Simulation summary

HSE06 predicts that V_O + S near the interface of a-La2O3 on a-SiO2 (1.8 Å into the amorphous La2O3 from interface 1) (remark: one site in one model; a metastable level; the defect moves or rebonds away from this site; includes a wider rearrangement of the stack; its depth differs with its charge; this method missed its lab check) has a thermodynamic transition level ε(+1/0) relative to the valence band maximum of amorphous La2O3 of 1.43 eV.

r2SCAN predicts that vacant O site near the boundary between non-crystalline La2O3 and non-crystalline HfO2 (0.4 Å into the amorphous HfO2 from interface 2, at a site bonded to 3 Hf + 1 La) (remark: one site in one model; a metastable level in HSE06; the glass itself may hold the carrier; not converged with the cell's size; the same calculation in HSE06 missed its lab check) has a thermodynamic transition level ε(+1/0) relative to the valence band maximum of amorphous La2O3 of 2.78 eV.